First-principles data

diffusion of the As interstitial or interstitialcy along the Σ5 (210)[001] symmetric tilt grain boundary in diamond-cubic Si (q = 0 e) was studied in GGA-PBEsol (remark: not checked against measurements), where its E_seg vs. the same defect in bulk Si (negative = bound) equals -1.46 eV.